Computed values

According to r2SCAN+rVV10, the reaction C8H17S* → C8H17* + S* at a full inhibitor layer of 1-octanethiol (bound by OctSH → C8H17S* + ½ H2; 5.7 per nm²) on bare Ru(0001) (1.57 nm² cell) has a Bader charge of the reacting Ru atom at the transition state of 0.12 e, a Bader charge of the reacting C atom at the transition state of -0.14 e and a Bader charge of the reacting S atom at the transition state of -0.43 e.